DFT results

Within PBEsol on HSE06 geometries, a pair made of a N interstitial and Sc substituting for Ga (Nᵢ–Sc_Ga) in wurtzite gallium nitride (charge +2, spin 1/2, about Cs symmetry, nucleus: Ga with 4 N at 1.91 to 2.01 Å, 4.54 Å from the atom with the most spin, mean of 2 alike) (remark: the sign means little, as η is near 1) is found to have a nuclear quadrupole coupling constant (NQCC) of gallium-69 of 18.8 MHz.
Within r2SCAN on HSE06 geometries, Ca on Ga's site in β-Ga2O3 (space group C2/m) (charge +1, spin 1, on the Ga site with 6 O at a mean 2.00 Å, about C1 symmetry, nucleus: Ga with 4 O at 1.81 to 1.91 Å, 1.91 Å from the atom with the most spin) is found to have a nuclear quadrupole coupling constant (NQCC) of gallium-69 of 33.1 MHz and an atomic spin population (Voronoi partitioning) of -0.006 electrons.
A pair made of Ga substituting for Si and F substituting for C (Ga_Si–F_C) in 4H-silicon carbide (space group P6₃mc, hexagonal) (4H polytype, charge +1, spin 1/2, on the hexagonal site of Si and the quasi-cubic site of C, about C1 symmetry, nucleus: Ga with 3 C at 1.94 to 1.95 Å, part of the defect, 3.44 Å from the atom with the most spin) was studied in HSE (remark: this charge is never the stable one), where its nuclear quadrupole coupling constant (NQCC) of gallium-69 equals 110 MHz, its asymmetry of the EFG tensor equals 0.03, its atomic spin population (Voronoi partitioning) equals 0.059 electrons, its s contribution to the site's PAW-sphere spin magnetisation equals 0.003 electrons, its p-orbital spin population in the atom's PAW sphere equals 0.030 electrons and its N_d↑ − N_d↓ in the atom's PAW sphere equals 0.001 electrons.